Calculated properties

[B2GP-PLYP-D3(BJ)//ωB97X-D3(BJ)] the gas-phase dissociative ionization e⁻ + BMe2(CH2tBu) → BMe(CH2tBu) + CH3⁺ + 2 e⁻ (remark: not checked against measurements): thermodynamic threshold (T = 0 K) = 13.97 eV
[B2GP-PLYP-D3(BJ)//ωB97X-D3(BJ)] the gas-phase ion-pair formation e⁻ + SiHClBrI → SiClBrI⁺ + H⁻ + e⁻ (remark: not checked against measurements): thermodynamic threshold (T = 0 K) = 10.58 eV